We ran PBE on BiIn2Ni6Sb (space group Pmm2) and found that its atomic volume is 16.3 Å^3/atom.